Calculated properties

According to r2SCAN+SOC, indium substituting for tin in silver tin antimonide Ag6SnSb (P4/mmm) (1/4 substitution) (remark: doubtful: it includes the strain energy of another functional's geometry) has a substitution energy E_sub of -0.27 eV.

According to HISS, the strontium aluminum bismuth oxide Sr2AlBiO6 (I4/m) has a calculated lowest direct bandgap of 3.360 eV.

At the r2SCAN+rVV10 level, the (110) surface plane of BeH2 (beryllium dihydride) (I-42d) (8.3 Å slab) shows a valence band maximum below the vacuum level of 7.86 eV.

At the r2SCAN level, a (11-20) film of SrSn2Ge2 (about 10 Å thick (on the ordered crystal's own axes), with In for the outermost Sn) shows a DOS near EF (about ±0.2 eV) of 0.412 states/eV per atom.

At the BEEF-vdW level, the barium palladium tin phosphide Ba2Pd6SnP (R-3m) (remark: doubtful: the average over energy may be far from the value at the Fermi level itself, and can even change the other way) shows a DOS near EF (about ±0.4 eV) of 0.392 states/eV per atom.

According to rVV10, the vanadium tin platinum sulfide VSnPtS6 (Cm) has a DOS near EF (about ±0.2 eV) of 0.452 states/eV per atom, a spin polarization around the Fermi energy of 83.03 % and a maximum spin magnetic moment on a single atom of 1.102 Bohr magnetons.

At the LDA level, the (100) surface plane of calcium nickel antimonide CaNi3Sb2 (C2/m) (7.1 Å slab) shows a WF of 4.15 eV.

According to PBEsol, the (100) surface of Y2Pd2Cu3 (C2/m) (4.4 Å film) has a surface energy γ of 1.32 J/m2.

According to r2SCAN, the (001) surface plane of indium tin iodide InSnI3 (C2/m) (11.6 Å slab) has a surface energy γ of 0.06 J/m2.

At the SevenNet-l3i5 (machine-learned potential) level, the magnesium aluminum boride MgAl2B6 (P6/mmm) shows an E_form of -0.12 eV atom⁻¹.

According to r2SCAN, Pb7Se4Te3 (Cm) has a calculated widest band gap in the vicinity of the Fermi level of 0.682 eV and a calculated highest occupied to lowest unoccupied eigenvalue gap of 0.682 eV.

According to PBEsol, intermetallic Sc3AuIn2 (P4/mmm) has a lowest zone-center optical phonon frequency (negative if imaginary) of 60.76 cm^-1.

According to LDA, BGe2Mn6 (P31m) has a DOS near EF (about ±0.4 eV) of 0.747 states/eV per atom, a spin polarization around the Fermi energy of 6.50 % and a maximum spin magnetic moment on a single atom of 3.117 Bohr magnetons.

According to TM, the sodium thallium oxide NaTlO2 (P63/mmc) has a calculated widest band gap in the vicinity of the Fermi level of 0.616 eV and a calculated highest occupied to lowest unoccupied eigenvalue gap of 0.616 eV.

At the HISS level, intermetallic Ta6Mo5Co (001) (Immm) (13.5 Å slab) shows a calculated band gap of 0.00 eV.

According to PBEsol+DMFT, lanthanum substituting for erbium in erbium manganese silicide ErMn2Si2 (I4/mmm) (1/5 substitution) has a largest screened d-shell local moment in the paramagnetic phase of 1.865 Bohr magnetons and an instantaneous d-shell moment (maximum over sites) of 2.567 Bohr magnetons.

According to PBEsol, nickel substituting for cobalt (next to 4 Al, 4 Co and 4 Ta) in intermetallic TaNbCo3Al3 (P4mm) (1/12 substitution) has a DOS near EF (about ±0.4 eV) of 0.841 states/eV per atom, a spin polarization around the Fermi energy of 0.93 %, a total magnetization of the cell of 2.357 Bohr magnetons and a maximum spin magnetic moment on a single atom of 0.352 Bohr magnetons.

At the r2SCAN level, the potassium silver selenide KAgSe (P4/nmm) shows an a-axis lattice constant of 4.508 Å and a unit-cell edge length c of 7.693 Å. As measured, it has a = 4.52, c = 7.59 Å (PbFCl type, X-ray diffraction).

At the PBEsol level, antimony substituting for selenium (site 1 of 2) in a sheet of ordered GeS0.25Se0.5Te0.25 (1/8 substitution) shows an a-axis lattice constant of 3.943 Å, a b-axis length of 8.248 Å, a thickness excluding van der Waals radii of 3.128 Å, a doped-site bond distance d_avg, averaged over the 3 nearest neighbours of 2.804 Å and a change in the in-plane area per atom of -0.322 %.

At the r2SCAN+D3(BJ) level, bismuth substituting for tellurium (site 3 of 3) in ordered Hf0.75Zr0.25S1.25Te0.75 (P3m1) (1/12 substitution) shows an a-axis lattice constant of 3.740 Å, a unit-cell edge length c of 25.17 Å, a doped-site bond distance d_avg, averaged over the 3 nearest neighbours of 3.073 Å and an atomic volume change ΔΩ/Ω0 of -0.095 %.

At the HSE06 level, the palladium gold telluride Pd5Au2Te (I4/mmm) shows a calculated band gap of 0.00 eV.

According to PBEsol+DMFT, TiCo7Al8 (Fd-3m) (far pair) has a largest screened d-shell local moment in the paramagnetic phase of 0.837 Bohr magnetons and an instantaneous d-shell moment (maximum over sites) of 1.805 Bohr magnetons.

According to HSE06, antimony substituting for arsenic in ordered Cs1.5Na1.5As (R-3m) (1/8 substitution) has a calculated widest band gap in the vicinity of the Fermi level of 0.776 eV and a calculated highest occupied to lowest unoccupied eigenvalue gap of 0.776 eV.

According to r2SCAN, the (100) surface of BaIrNiSi2 (I-4m2) (8.0 Å film) has a surface energy γ of 1.16 J/m2.

According to LDA, CaRh2B2 (Fddd) (remark: doubtful: it includes the strain energy of another functional's geometry) has an E_form of -0.61 eV atom⁻¹.

At the PBEsol+DMFT level, the (010) surface of MnPt5Ni6 (Cmmm) (5.6 Å film) shows a largest screened d-shell local moment in the paramagnetic phase of 3.759 Bohr magnetons and an instantaneous d-shell moment (maximum over sites) of 3.888 Bohr magnetons.

At the r2SCAN+rVV10 level, a neutral indium-on-gold antisite in intermetallic Ni2AuIn (P4/mmm) (32-atom supercell, referenced to the pure elements) shows an E_f of 0.09 eV.

At the GAM level, cadmium substituting for aluminum in cobalt aluminum silicide Co2AlSi2 (P-3m1) (1/9 substitution) shows a substitution energy E_sub of 2.78 eV.

According to PBEsol, the (11-20) surface plane of FeCN2 (iron(II) carbodiimide) (P63/mmc) (4.6 Å slab) (remark: not the ground state) has a DOS near EF (about ±0.2 eV) of 0.449 states/eV per atom, a spin polarization around the Fermi energy of -27.11 % and a maximum spin magnetic moment on a single atom of 3.018 Bohr magnetons.

At the mBEEF level, a neutral phosphorus vacancy defect (site 3 of 4) in Al5As2InP4 (Pm) (periodic cell with 24 atoms) shows a calculated widest band gap in the vicinity of the Fermi level of 0.669 eV and a calculated highest occupied to lowest unoccupied eigenvalue gap of 0.000 eV.

According to LDA, a neutral oxygen vacancy defect in Ge3OZr5 (P63/mcm) (36-atom supercell, referenced to the pure elements) (remark: doubtful: it includes the strain energy of another functional's geometry) has an E_f of 5.59 eV.

According to PET-OMat-S (machine-learned potential), ordered Zr0.75Ti0.25CoGe (Pm) has a Hill shear modulus of 76.15 GPa, a Hill-averaged Young's modulus of 196.3 GPa, a maximum zone-centre vibrational frequency of the computational cell of 289.3 cm^-1, a mixing enthalpy with respect to Pnma ZrCoGe and Pnma TiCoGe of 7.486 meV/atom, a νH of 0.289 and a vL (polycrystal) of 5.761 km s⁻¹.